We ran HSE06+D3 on rhombohedral AlSbO3 [R-3] and found that its atomic volume is 13 A^3/atom.
We ran r2SCAN+rVV10 on Cs2Pt3Ge2Si2 [I222] and found that its atomic volume is 26 A^3/atom.